Formula; System; Functional; Remark; Result
Al_Si defect near the interface of Si3N4 with the polar faces of Al0.25Ga0.75N; Al0.25Ga0.75N(0001) metal face/a-Si3N4 interface 1, 2.6 Å into the Si3N4, at a site bonded to 4 N; DFT-r2SCAN; "one site in one model; one charge is only metastable; the glass itself may hold the carrier; the defect moves or rebonds away from this site; the same calculation in HSE06 missed its lab check"; E(0/-1) − EV, with EV of Al0.25Ga0.75N 0.47 eV
O interstitial near where Al2O3 meets the (0001) face of Al0.25Ga0.75N; 0.9 Å into the amorphous Al2O3 from interface 1, the Ga face, (0001), of Al0.25Ga0.75N against Al2O3, bonded to 3 Al at charge +1, bonded to 3 Al at charge -2; DFT-r2SCAN; "one site in one model; a metastable level in HSE06; the same calculation in HSE06 missed its lab check"; E(-1/-2) − EV, with EV of Al0.25Ga0.75N 1.03 eV
V_O–2H complex near the interface of SiO2 on the polar Al0.25Ga0.75N faces; d = 1.0 Å into a-SiO2 from the metal-polar (0001) Al0.25Ga0.75N interface (#1); TASK; "one site in one model; a metastable level in HSE06; the same calculation in HSE06 missed its lab check"; "E(+2/+1) − EV, with EV of Al0.25Ga0.75N 2.93 eV; E(+1/0) − EV, with EV of Al0.25Ga0.75N 0.35 eV"